Ta3Ni4 (I4/mmm), (100) surface, 4.7 Å film / r2SCAN / density of states within about 0.2 eV of the Fermi energy: 1.101 states/eV per atom
ZnNi₂V (P4/mmm) / AM05 / density of states within about 0.4 eV of the Fermi energy: 0.721 states/eV per atom
BiRh₆Mg₅(010) slab (Cmmm), slab thickness = 19.8 Å / r2SCAN / work function φ: 4.26 eV
TiHf₂Se₄Te₂ (C2/m), yttrium-on-hafnium substitution (YHf), substitution level 1/6 / r2SCAN (remark: doubtful: it includes the strain energy of another functional's geometry) / substitution energy: -0.51 eV
AlTi₂O₅(001) slab (Cmcm), slab thickness = 19.3 Å / BLYP+U / density of states within about 0.2 eV of the Fermi energy: 0.447 states/eV per atom
PtRu(110) slab (P4/mmm), slab thickness = 9.5 Å / PBEsol / density of states within about 0.2 eV of the Fermi energy: 1.399 states/eV per atom
TiAg₃NaSe₄ (P4̄3m), chlorine-on-selenium substitution (ClSe), substitution level 1/16 / r2SCAN (remark: doubtful: the run may have ended in a false, metastable or unconverged electronic or spin state) / computed maximum bandgap in the neighbourhood of the Fermi energy: 1.129 eV / computed E_LUMO − E_HOMO: 0.000 eV
GaNiFeNb (F4̄3m) / r2SCAN / density of states within about 0.4 eV of the Fermi energy: 0.383 states/eV per atom / spin polarization around the Fermi energy: 17.97 % / maximum site-projected spin moment: 1.518 μB